{"compound": "TiIr", "space_group": "Cmmm", "system": "+0.75% biaxial strain in the (001) plane", "method": "HSE06", "remark": "without LO-TO splitting", "highest zone-center phonon [cm⁻¹]": 318}